DFT results

monoclinic Ti8C3N2 (C2/m), interstitial Si (Si_i) by DFT-r2SCAN => change of the cell's net moment with one Si atom added 0.00 μB
MnP-type NiSi (Pnma), Si self-interstitial (Si_i) by DFT-r2SCAN => change of the cell's net moment with one Si atom added 0.00 μB
orthorhombic SrNbO3, interstitial Si (Si_i) by DFT-r2SCAN => change of the cell's net moment with one Si atom added 0.00 μB
orthorhombic Zr3PbO (Cmcm), interstitial Si (Si_i) by DFT-r2SCAN => change of the cell's net moment with one Si atom added 0.00 μB